First-principles data

We ran DD-r2SCAN on the point defect Pd_Hf in m-HfO2 (in its lowest form at each charge) (remark: not checked against measurements) and found that its lowest eigenvalue of the elastic dipole tensor in charge state 0 (positive for lattice expansion) is -11.7 eV, its median of the three elastic dipole tensor eigenvalues for the defect with charge 0 (positive when the crystal tends to expand) is -1.7 eV and its maximum eigenvalue of the elastic dipole tensor P_ij for q = 0 (positive = expansive) is 4.0 eV.
We ran DFT (r2SCAN) on diffusion of the Ti self-interstitial along the (101) twin boundary in C54 TiSi2 (with a the shortest axis and c the longest) (remark: not checked against measurements) and found that its energy change on moving the defect from bulk TiSi2 to the boundary (negative if energetically favourable) is 0.03 eV.
We ran ωB97M-V/SMD//B3LYP-D4 on the second transition state in the aqueous cleavage of the Si-Si bond of Si(OH)F-Si on an edge of a ten-atom cage cut from silicon and capped with H, as on a (100) face (a cluster model of silicon) by OH⁻ (3 further explicit waters, etchant at 1 mol/L, associative path; at this point: Si-Si breaks) and found that its Si-Si WBO (bond to leaving group) is 0.32, its IAO partial charge of the central Si is 1.49 e and its leaving Si atom charge (IAO) is -0.35 e.
When the point defect Cl_i in w-AlN (charge +1) is calculated with DFT (PBEsol), the Cl self-force constant along the softest principal axis is 4.1 eV/Å², the intermediate principal value of the onsite force-constant tensor Φ_ii of the chlorine atom is 18.0 eV/Å² and the on-site force constant of Cl along the stiffest direction is 35.9 eV/Å².